{"formula": "rhombohedral thallium bismuth selenide", "sg": "R-3m", "xc": "DFT-HSE06", "calculated min. direct gap [eV]": 0.50}
{"formula": "trigonal LaAlNb2O8", "sg": "P-3m1", "xc": "DFT-HSE06", "calculated min. direct gap [eV]": 5.86}